First-principles data

- Ti substituting for Cu at the coincidence interface of Al-terminated θ-CuAl2(001) with Ti(0001), substituting on the most open Cu site, one solute atom per 1.08 nm², matched at 3:15 surface cells, rotated by 15°, Ti strained by 0.1% and -3.6%: DFT-r2SCAN (remark: not checked against measurements; an idealized interface, with no sites tried inside the Ti; the partner has distorted; the host has moments that may be an artifact; the interface was relaxed in a higher electronic state) E_seg relative to a substitutional site in bulk CuAl₂ (negative if bound) -1.29 eV
- V_O near the interfaces of a HfO₂/SiO₂ bilayer on Si(001), 4.6 Å into the amorphous HfO2 from interface 3, the second interface of SiO2 with HfO2, at a site bonded to 3 Hf: DFT-HSE06 (remark: one site in one model; a metastable level; this method missed its lab check) vertical transition level relative to the Si valence band maximum, q = +1 → 0 1.19 eV, lattice relaxation energy following the vertical +1 → 0 transition 0.87 eV, mass-weighted atomic displacement on charge capture or emission, ΔQ (+1/0) 4.5 amu^½ Å
- CH3 on Te's site in free-standing monolayer 2H-MoTe2: dielectric-dependent range-separated hybrid r2SCAN (remark: the defect holds the carrier little better than the perfect sheet does; the same atoms are lower as another defect; such values missed their lab check) (−/2−) charge transition level above the VBM 2.15 eV, (−/2−) charge transition level below the CBM -0.24 eV, vacuum-referenced (-1/-2) charge transition level -3.25 eV
- GeTe (germanium monotelluride) (space group No. 160), polar rhombohedral structure, in biaxial tension in (0001), equal strains in the plane, free along its normal: DFT-r2SCAN (remark: not checked against measurements; in r2SCAN an instability sets in before the peak) first-peak true stress of the perfect crystal in biaxial tension 8.21 GPa, engineering strain at the ideal biaxial strength 14 %, σ_ideal/M_biaxial 0.090
- amorphous indium gallium oxide (In:Ga = 1:5 in atomic ratio) with interstitial oxygen, mean over sites: DFT-r2SCAN (remark: a learned potential made the glass; not checked against measurements; it may sooner change its charge at most sites; a lower hop is often missed) lowest single-hop barrier (charge 0, the O-O bond passes to another pair of O) 1.04 eV
- GaN (gallium(III) nitride), (B_Ga–Al_Ga) defect complex, charge +1, spin 1/2, about Cs symmetry, nucleus: Ga with 4 N at 1.93 to 1.95 Å, 1.94 Å from the atom with the most spin, mean of 2 alike: DFT-HSE06 (remark: the isotropic part lacks core polarization) isotropic hyperfine parameter a(⁶⁹Ga) -97.4 MHz, ⁶⁹Ga anisotropic hyperfine parameter b (A∥ = a + 2b) 0.65 MHz
- alpha-quartz silicon dioxide, (S_O–Al_Si) defect complex, charge +2, C1 symmetry, atom: the defect's Al, with 4 O and 1 Si as neighbours: HSE06 at r2SCAN's lattice largest wavenumber from the one-atom partial Hessian (rest of the lattice frozen) 661 cm^-1
- amorphous InGaZnO_x (In/Ga/Zn molar ratio 4/1/1), O atom (neighbours In at 2.11 Å (which has 4 O), In at 2.11 Å (5 O), In at 2.24 Å (5 O); 2.19 Å from the defect) at an O vacancy with one H 3.5 Å away (charge 0; as H on metal; the missing O was bonded to 2 In, 1 Ga and 1 Zn; the metals nearest to the vacant site are Zn at 1.9 Å, In at 1.9 Å, Zn at 2.7 Å, In at 2.7 Å and In at 3.5 Å): DFT-r2SCAN (remark: a learned potential made the glass; it may ionize in a larger cell; this form is never the stable one in HSE06) s-orbital spin population in the atom's PAW sphere 0.006 electrons, p-projected spin density integrated over the atomic PAW sphere 0.093 electrons
- ordered Hf₀.₅Zr₀.₅O₂ (space group No. 7), (V_O–Ga_Hf) defect complex, on the O site with 2 Hf + 1 Zr neighbours at a mean 2.11 Å, net spin 1 μB at charge +2 and 0 μB at charge +1: DD-r2SCAN (remark: from an extrapolated curve; such values missed their lab check) Franck–Condon energy EFC in final charge state +2, from the ground-state geometry of initial charge state +1 1.33 eV, S (q = +2, from the q = +1 geometry) 41
- reactant-complex minimum on the gas-phase potential energy surface for the protolysis IrF₆ + CH₃C(O)OH → Ir(CH₃C(O)O)F₅ + HF, quartet: r2SCAN-D4//ωB97X-D3(BJ) (remark: not checked against measurements; strong spin-orbit coupling is left out) enthalpy at 298 K with respect to the infinitely separated reactants 22.5 kJ mol⁻¹
- aqueous oxidation of the Si-Si bond of SiH2-SiH2 in the ring SiH2(SiH2)5 (a cluster model of amorphous silicon) by peracetic acid, 3 further explicit waters, etchant at 1 mol/L, one-step oxidation: LC-ωPBE-D3(BJ)/SMD//B3LYP-D4 (remark: this method missed its lab check; the change with temperature is unreliable) log10 of the Eyring rate constant per bond (s⁻¹) at 80 °C and 1 M etchant -9.1
- wurtzite Al₀.₇₅Sc₀.₂₅N:O with 6.25% anion-site substitution and 2.08% of cation sites vacant for charge compensation, (0001) film at -3% biaxial strain, one quasi-random Al35Sc12N45O3 cell, uniform polarization reversal through the layered hexagonal structure: DFT-r2SCAN (remark: the same calculation in r2SCAN+rVV10 missed its lab check; real films switch at far lower fields) intrinsic Ec from the steepest slope of the path (forward) 40.7 MV/cm, intrinsic coercive field from max. dE/dP along the path, backward switching 40.8 MV/cm
- third intermediate along the aqueous, NH₃-aided hydrolysis pathway of silicon nitride, modeled as Si-N bond cleavage in the Si(NH₂)₂F-N(SiH₃)₂ cluster, 3 further explicit waters, etchant at 1 mol/L, associative path; at this point: adduct: ωB97M-V/SMD//B3LYP-D4 Wiberg bond order (WBO) of the silicon–nitrogen bond to the leaving group 0.66, central Si atomic charge (IAO) 1.80 e, IAO charge on the leaving N -1.34 e, bond order (Wiberg) of the new Si–O linkage 0.71
- the gas-phase protolysis SiH(N(CH3)2)3 + HBr → SiHBr(N(CH3)2)2 + HN(CH3)2: ωB97X-D3(BJ) molar reaction entropy ΔrS at T = 298 K and p = 1 bar 37.4 J/(mol K), ΣZPE(products) − ΣZPE(reactants) 14.2 kJ mol⁻¹
- initially bare 4H-SiC(11-20), after adsorbing 1.9 I per nm², 1.07 nm² cell: r2SCAN+rVV10 (remark: from a provisional projection) ICOHP_avg,before of retained Si–C back bonds for surface Si that ends up bonded to 1 added I -8.46 eV, final-state average ICOHP of the unbroken back bonds to C of surface Si atoms having 1 added I neighbors -7.19 eV
- La-doped antipolar orthorhombic Pbca HfO₂ with 6.25% La on the cation sites and 1.56% charge-compensating O vacancies on the O sites, clamped to the polar phase's (001) plane at +2% biaxial strain, in its own lowest orientation, one quasi-random Hf30La2O63 cell: DFT (LDA) (remark: not checked against measurements) short lattice constant of the pseudocubic cell 4.903 Å, intermediate-length cell edge in the pseudocubic setting 5.103 Å, max(apc, bpc, cpc) 5.315 Å
- In₂O₃:Sb (Ia-3, [Sb] = 4.8×10²⁰ cm⁻³, 1.56% of In sites), periodic array of neutral dopants, site beside 6 O, at the undoped r2SCAN lattice, no spin-orbit coupling: LAK on r2SCAN geometries (remark: the same calculation in HSE06 missed its lab check; the Fermi level is uncertain) Fermi level position with respect to the valence band edge (EF − Ev) 2.976 eV, absorption-edge blueshift 1.071 eV
- bare Ru(0001), band of the W-C stretch of C bonded to O, Ru and W (mixed with the skeletal bend at C bonded to O and W; skeletal bend at W bonded to four C and four Ru; 2 modes per cell) at the reacting site after the step W(CO)5* → W(CO)4* + CO* (earlier: W(CO)6 dissociates at its bond to CO), 1.0 nm² cell: DFT-PBEsol (remark: not checked against measurements; the product may have lower forms) IIR per cell (E ⊥ surface) 8.4 km/mol
- Al(CH₃)₂/RhAl(110) adsorption system (Al/Rh-terminated, 15.8 Al/nm² preadsorbed), 1.01 nm² cell: RPBE//rev-vdW-DF2 (remark: the same calculation in rev-vdW-DF2 missed its lab check on clean surfaces) formation energy relative to Al(s), CH₄(g) and H₂(g) 1.25 eV, weakening of adsorption relative to the clean surface (positive if weaker) 0.63 eV
- amorphous indium zinc oxide with an atomic In:Zn ratio of 1:3, O atom (bonded to 4 Zn; 3.39 Å from the defect) at an O vacancy (charge 0; the missing O was bonded to 4 Zn; nearest metals Zn at 1.6 Å, Zn at 1.8 Å, Zn at 1.9 Å, Zn at 2.1 Å and Zn at 3.5 Å): DFT-r2SCAN (remark: such values missed their lab check; a learned potential made the glass) nuclear quadrupole coupling constant C_Q of ¹⁷O -1.16 MHz, EFG tensor asymmetry 0.77
- amorphous InGaZnO_x (In/Ga/Zn molar ratio 3/2/1), O atom (neighbours Ga at 1.86 Å (which has 4 O), Zn at 2.10 Å (5 O), In at 2.13 Å (6 O), In at 2.44 Å (5 O)), defect-free, quenched sample 2, 1 eV broadening, energy scale calibrated to ZnO's measured peak: r2SCAN with a full core hole (remark: such values missed their lab check; a learned potential made the glass) rising-edge energy at 0.25 Mb in the O K-edge absorption spectrum 532.15 eV, center of mass of the O K-edge XAS spectrum between 528 and 548 eV 538.29 eV, photon energy of the 1st of 2 absorption maxima at the oxygen K edge 534.0 eV, absorption peak position E_peak at the O K edge (peak 2 of 2) 539.3 eV
- N on Si's site with added H near the interface of pseudomorphic Si0.75Ge0.25 on Si(001), 0.3 Å into the Si0.75Ge0.25 from interface 1: DFT-HSE06 (remark: one site in one model; this method missed its lab check) isotropic HFCC (73Ge) of the atom with the largest spin population, charge state +1 -26.0 MHz
- In_6 cluster on bare TaN(100) with a distorted cubic structure of the substrate, unreacted with the surface: DFT-PBEsol (remark: the same calculation in r2SCAN+rVV10 missed its lab check; a soft, vacancy-free slab, unlike the real crystal) flat-lying to heaped or upright conversion energy 0.52 eV
- reaction Zr(CH3C(CH2)CH3)Cp2Cl* → ZrCp2Cl* + CH3C(CH2)CH3* on Al-terminated D023-ZrAl3(110): RPBE//rev-vdW-DF2 (remark: no saddle was found on the path) proposed-path barrier height above the adsorbed initial state 0.57 eV